HSE06 on r²SCAN+rVV10 geometries gives charge-compensated Al-doped tetragonal Hf₀.₅Zr₀.₅O₂ (P42/nmc) with Al on 12.5% of cation sites and vacancies on 3.12% of O sites (Hf₁₄Zr₁₄Al₄O₆₂ SQS supercell, one configuration, matched to the polar phase's (001) plane at +2% biaxial strain, own lowest-energy orientation) (remark: the same calculation in r2SCAN+rVV10 missed its lab check; the tetragonal cell is distorted, and is tetragonal only on average) a ΔE relative to the m-phase film of 51.7 meV per formula unit.